* Al2In2PAsSb2 (Fmm2), uniaxial [100] strain of +2%: r2SCAN+D3(BJ) volume 27.8 Å³ per atom